Calculated properties

formula  symmetry  case  theory  remark  result
cobalt disilicide (CoSi2)  R-3m  palladium atom occupying a cobalt lattice site, under -1% of biaxial strain in the (111) plane, 1 in 8  LDA  -  electronic density of states near the Fermi level (within about 0.4 eV) 0.314 states/eV per atom
GaKCs2Cl6  F-43m  -  WC  doubtful  hole effective mass (harmonic mean over directions) 3.323 mₑ
PdLi (11-20)  P-6m2  5.5 Å film  PET-OMat-S (machine-learned potential)  -  surface energy σ 1.12 J/m^2
Al3Ag (010)  C2/m  8.9 Å film  PW91  -  electronic density of states near the Fermi level (within about 0.2 eV) 0.349 states/eV per atom
ScCoSi  Pnma  (010) surface, 7.9 Å film  PBEsol  -  surface energy σ 2.31 J/m^2
GeCSi6  Pm  -  PBE  doubtful: it includes the strain energy of another functional's geometry  ΔEf 0.18 eV per atom
Ga3NSb2 (100)  I-4m2  7.8 Å film  r2SCAN  -  surface energy σ 0.21 J/m^2
SnSSe  P63mc  P substituting for Se, under +0.75% of biaxial strain in the (0001) plane (on the ordered crystal's own axes), 1 in 8  r²SCAN+D3(BJ)  -  total spin magnetic moment of the cell 0.999 μB; maximum spin magnetic moment on a single atom 0.176 μB